PBE+D3(BJ) run on SnSeS (Imma), (110) surface, 10.8 Å film (remark: doubtful: it includes the strain energy of another functional's geometry) finished: surface formation energy = 0.5 J/m²
GGA-PBE run on CsCl-type TiZn, Mo dopant on a Ti site, 1 in every 16 substituted finished: substitutional energy = 1.2 eV
PBE0@PBE run on orthorhombic Mg2ZnO3 (No. 71), (010) surface plane, 4.3 Å thick film finished: computed minimum vertical band gap = 4.659 eV
LDA run on orthorhombic ordered Sn0.25Ge0.75 (No. 31) finished: length of lattice vector a = 4.126 Å, unit cell dimension b = 8.266 Å, lattice constant c = 5.836 Å
LDA run on trigonal HfOTe (No. 156), (11-20) surface plane, 8.8 Å thick film finished: CBM depth below vacuum = 4.7 eV
GGA-PBEsol run on orthorhombic ordered Ga0.5Al0.5As0.5P0.5 (No. 26) finished: ΔHf = -0.4 eV per atom
LDA run on cubic ordered Zn0.5Cd0.5Al2O4 (No. 216), neutral H in an interstitial position, supercell of 28 atoms (remark: doubtful) finished: total magnetic moment per cell = 0.000 μB, largest local spin magnetic moment μ_spin = 0.000 μB
PBE+D3(BJ) run on monoclinic GaTe (C2/m), neutral Te vacancy (site 3 of 3), 36-atom cell finished: average nearest-neighbor outward relaxation at the defect site = -0.178 Å, largest host-atom relaxation distance = 0.703 Å